GeSi2O6 [C222] (under biaxial strain of -1.2% in the (001) plane) was studied in PBE, where its E_strain equals 1.547 meV per atom and its average in-plane normal stress (+ tensile, − compressive) equals -1.389 GPa. Within PBEsol, AsGa2AlN4 [Pm] (remark: doubtful: it includes the strain energy of another functional's geometry) is found to have a formation energy of -0.31 eV atom⁻¹. Within SevenNet-l3i5 (machine-learned potential), InSbSeTe2 [Imm2] (under biaxial strain of +1.2% in the (001) plane) is found to have an E_strain of 1.477 meV per atom and an average in-plane normal stress (+ tensile, − compressive) of 0.629 GPa. Within GFN1-xTB (tight binding), SnSi2Ge3 [Cm] (Imm2 order) is found to have a V/N of 24.4 Å³/atom. cubic perovskite BaVO3 was studied in PBE, where its DOS within ~0.2 eV of E_F equals 0.349 states/eV per atom, its spin polarization near E_F equals 12.96 %, its polycrystalline shear modulus in the Voigt-Reuss-Hill approximation equals 102.6 GPa, its Hill Young's modulus E_H equals 250.3 GPa, its second-order elastic constant C11 equals 247.3 GPa and its second-order elastic constant C12 equals 99.54 GPa. Within optB88-vdW, PbSiGe2 [R3m] (-3% uniaxial strain parallel to [1-100]) is found to have a DOS within ~0.2 eV of E_F of 0.155 states/eV per atom and a ⟨v_F⟩ of 6.469 10⁵ m/s. Within PBE, CoNiCu [Imm2] is found to have a DOS within ~0.2 eV of E_F of 1.139 states/eV per atom, a ⟨v_F⟩ of 2.409 10⁵ m/s, a spin polarization near E_F of -72.96 % and a highest spin magnetic moment among all atomic sites of 1.674 μB. Within PET-MAD-S 1.6 (machine-learned potential), Nb7Co6 [R-3m] (-2% biaxial strain in the (0001) plane) is found to have an E_strain of 12.26 meV per atom and an average in-plane normal stress (+ tensile, − compressive) of -7.095 GPa.